Calculated properties

With r2SCAN+rVV10, we obtain for monoclinic BiAc2Na3S6 (C2/m, #12) an electrons per atom (filled shells, Bi 6s) of 2.0, a band centre from the valence band top (filled shells, Bi 6s) of -9.22 eV, an electrons per atom (filled shells, Bi 6p) of 2.1, an electrons per atom (filled shells, Ac 6d) of 1.8, an electrons per atom (filled shells, Ac 5f) of 0.5 and a band centre from the valence band top (filled shells, Ac 5f) of -2.38 eV.
Calculations on orthorhombic CoYC2 (Cmcm, #63) with r²SCAN yield an interband ε2 (3 eV) of 11 and an interband ε2 (5 eV) of 7.8.